{"formula": "In6Ga2PAs7", "sg": "Pm", "case": "Mg substituting for Ga (next to 3 As and 1 P), 1 in 4", "xc": "r2SCAN+rVV10", "substitution energy [eV]": 0.21}
{"formula": "In2Ga3As5", "sg": "P1", "case": "neutral In-on-As antisite (site 1 of 5), 30-atom cell", "xc": "DFT-PBEsol", "mean outward shift of the defect site's first shell of neighbours [Å]": 0.109, "largest shift of a host atom [Å]": 0.269}
{"formula": "SnAl3WTi", "sg": "Fdd2, no. 43", "xc": "DFT-PBEsol", "formation energy [eV/atom]": 0.04}
{"formula": "BiSbS3", "sg": "C2/m, no. 12", "xc": "r2SCAN+D3(BJ)", "hole mass (harmonic mean over directions) [m_e]": 0.297}
{"formula": "wurtzite AlP", "xc": "DFT-PBEsol", "lattice constant a [Å]": 3.862, "lattice constant c [Å]": 6.339, "density [g/cm³]": 2.351, "mean distance to the nearest neighbour [Å]": 2.367, "shortest distance between two atoms [Å]": 2.367, "measured": "AlP (F-43m): density 2.424 g/cm³"}
{"formula": "SnSSe", "sg": "Cm, no. 8", "xc": "r2SCAN+rVV10", "hole mass (harmonic mean over directions) [m_e]": 0.446}
{"formula": "ordered Si1.5Ge0.5C", "sg": "C2221, no. 20", "xc": "PET-OMat-S (machine-learned potential)", "elastic Debye temperature [K]": 749.8}
{"formula": "PtHfSSe3", "sg": "Pm, no. 6", "case": "neutral S-on-Pt antisite, 24-atom cell, from the pure elements", "xc": "PBE+D3(BJ)", "formation energy [eV]": 2.02}